Formula & Symmetry & Case & Theory & Theoretical band gap E$_g$ [eV] \\
\hline
Ga$_2$AlLi$_3$O$_6$ & P-31m & - & GW (G0W0@r²SCAN) & 7.1 \\
VZr$_2$C$_3$ & P4/mmm & keeping the Ta$_2$VC$_3$ lattice & HISS & 0.0 \\